DFT results

Task: estimate the DFT (LDA) result for Pca2₁ ZrO₂ with Lu on 6.25% and Ta on 6.25% of the cation sites (no applied stress, one quasirandom Zr₂₈Lu₂Ta₂O₆₄ supercell, single-domain homogeneous reversal, Pbcm-mediated, O crossing from one side of the cation planes to the other) (remark: not checked against measurements).
Answer: switching barrier 131.1 meV per formula unit, energy of the reversed state relative to the start, with the dopants left in place -0.3 meV per formula unit and spontaneous polarization (half the charge switched along c) 66.2 μC/cm²